Computed values

According to PBE+D3, the (10-10) surface of MgZnO2 in R-3m (5.3 Å film) has an ionisation energy of 5.0 eV.

At the HSE06 level, a thin film exposing the (010) face of SiCO$_{4}$ (~8 Å thick, indexed on the ordered crystal's axes) shows an ionisation energy of 9.9 eV.

At the PBE level, the (100) ordered Ti$_{0.5}$Zr$_{0.5}$O$_{2}$ surface in P$\bar{4}$2$_{1}$m (t$_{film}$ = 9.5 Å) shows an ionisation energy of 7.4 eV.

At the PBE+D3(BJ) level, a sheet of InGaSe2 in P63mc (2 layers) (remark: doubtful) shows an ionisation energy of 5.8 eV.

According to PBE, the (11$\bar{2}$0) LuYO$_{3}$ surface in P$\bar{3}$m1 (t$_{film}$ = 5.4 Å) has an ionisation energy of 3.9 eV.

At the HSE06@PBE level, the (010) Ga$_{2}$InP$_{3}$ surface in Imm2 (t$_{film}$ = 17.7 Å) shows an ionisation energy of 5.7 eV.

At the PBEsol level, the (010) surface of HfZrO4 in Pmmn (7.1 Å film) shows an ionisation energy of 5.8 eV.

According to MS2, a 2D form of GeSb$_{2}$Te$_{4}$ (remark: doubtful) has an ionisation energy of 4.6 eV.

According to r2SCAN, the (11-20) surface of Al2NP in R3m (8.6 Å film) has an ionisation energy of 5.2 eV.

At the PBE0@PBE level, the (11$\bar{2}$0) ordered Ga$_{0.5}$Al$_{0.5}$P surface in P3m1 (t$_{film}$ = 9.7 Å) shows an ionisation energy of 6.4 eV.

According to r2SCAN+rVV10, the (0001) surface of trigonal Te in P3121 (11.9 Å film) has an ionisation energy of 5.3 eV. Experiment gives Te (P3121) an ionisation energy of 4.9 eV (photoemission threshold).

At the HSE06@PBE level, a 2D form of Ge$_{2}$Sb$_{4}$SeTe$_{7}$ in Cm (1L nanosheet) (remark: doubtful) shows an ionisation energy of 4.7 eV.